DFT results

Q: What does r²SCAN give for bromine-doped SnO₂ (space group P42/mnm) with 3.12% of the oxygen substituted (1.7×10²¹ dopant atoms/cm³) (periodic array of neutral dopants, at the undoped r2SCAN lattice, site symmetry m) (remark: the same calculation in HSE06 missed its lab check; another form is close in energy, and other methods may prefer it)?
A: The change in optical m* on switching on spin-orbit coupling for the pristine host in the rigid-band approximation (RBA) at the same n-type carrier density is 0.0 %.

Task: estimate the r²SCAN result for F-43m InP containing 3.1×10²⁰ cm⁻³ of Si_In defects (1.56% of In sites) (periodically arranged neutral dopants, cell fixed to the undoped r2SCAN+rVV10 one) (remark: the same calculation in HSE06 missed its lab check).
Answer: change in optical m* on switching on spin-orbit coupling for the pristine host in the rigid-band approximation (RBA) at the same n-type carrier density 0.0 %

Task: estimate the r²SCAN result for GaAs:Be (F-43m, [Be] = 1.4×10²¹ cm⁻³, 6.25% of the Ga sublattice) (periodically repeated neutral dopants, lattice constants fixed at the undoped r2SCAN values) (remark: the same calculation in HSE06 missed its lab check).
Answer: relative spin-orbit correction to the hole conductivity mass (host bands held rigid, equal hole density) 17 %

Task: estimate the r2SCAN on r2SCAN+rVV10 geometries result for 2H-MoSe2 (P63/mmc) with As on 2.08% of the Se sites (6.7×10²⁰ cm⁻³) (bulk layered crystal, periodic array of neutral dopants, at the undoped r2SCAN+rVV10 lattice) (remark: the same calculation in HSE06 missed its lab check).
Answer: relative spin-orbit correction to the hole conductivity mass (host bands held rigid, equal hole density) 0.0 %